{"compound": "CoPdBr5", "space_group": "C2/c", "method": "HSE06 hybrid DFT", "calculated band-gap energy [eV]": 1.74}